Calculated properties

According to r2SCAN shifted to the HSE06 gap, Tl₃PO₄ (#173) has a long-wavelength limit of the optical refractive index n∞ of 2.08, a high-frequency dielectric constant of 4.32, a refractive index at a wavelength of 589 nm of 2.17, a birefringence in the long-wavelength limit of 0.043, an optical birefringence at 589 nm of 0.060 and an Abbe value of 16.
According to r²SCAN, Ag₂Zn(CO₃)₂ (#12) has an effective hole mass parallel to b of 1.2 m0, a hole mass 6° off the a-axis of 2.6 m0 and a hole effective mass at 6° from the c* axis of 21 m0.
At the r2SCAN+U level, Ba₂CoPaO₆ (#225) shows an electron band mass of 5.80 m0.
According to r²SCAN, BaAuGaGe₂ (#119) has a formation energy of -0.48 eV per atom.
According to r²SCAN, SmNiSb (#216) (remark: 4f levels left out) has an E above hull of 0.0 meV atom⁻¹, a density of 8.32 g/cm³ and a heat of formation with spin-orbit effects included of -0.977 eV per atom.
At the r²SCAN level, TbAuGe (#186) shows a ρλ along the worst axis of 296 ×10⁻¹⁶ Ω m².
At the r²SCAN level, Zr2Pt2Ge (P4/mbm) shows a formation energy of -0.91 eV per atom.
According to r2SCAN+U, Ba₃Fe₂InO₉ (#164) has a per-atom electron population of the occupied Ba(5p) states of 5.9, a centre of gravity of the occupied Ba 5p states with respect to the Fermi energy of -10.08 eV, a per-atom electron population of the occupied Fe(3d) states of 5.6, a centre of gravity of the occupied Fe 3d states with respect to the Fermi energy of -5.66 eV, a per-atom electron population of the occupied In(5s) states of 0.5 and a centre of gravity of the occupied In 5s states with respect to the Fermi energy of -5.76 eV.
At the r2SCAN+rVV10 level, C8H14CdO12 (P-1) shows a theoretical band gap of 3.21 eV.
At the r²SCAN level, Li₂AgSn (#225) shows a λ_dip (reflectance) of 570 nm and a reflectance at the dip of 46 %.
According to r²SCAN, CaCr₆Ge₆ (#38) has a mean atoms-in-molecules (AIM) charge on Ca of 1.34 e, a mean atoms-in-molecules (AIM) charge on Cr of 0.53 e and a mean atoms-in-molecules (AIM) charge on Ge of -0.75 e.
At the r2SCAN+rVV10 level, Sc₆Bi₃Sb₂Te (#12) shows a Fermi-level DOS projected onto Te 5p orbitals (per eV per Te atom) of 0.051.